Computed values

bare Mo(110) versus amorphous SiO2 with 4.1 OH per nm², initial uptake of MoCl5 after the inhibitor pentanenitrile (100 Pa; a full layer wherever it stays), precursor at 10 Pa by transition-state theory on r2SCAN+rVV10 (no better than guessing on published processes) (remark: this method missed its lab check on sticking probabilities; first steps on ideal surfaces, not a film's selectivity; one patch of a glass that a learned potential made; the slab has a lower form; this approach missed its lab check on selectivity; uptake on Mo(110) may be too high; uptake on SiO2 may be too low) → log10 of the uptake rate on Mo(110) over that on SiO2 (250 °C) 1.0, log10 of the uptake rate on Mo(110) over that on SiO2 (400 °C) 1.6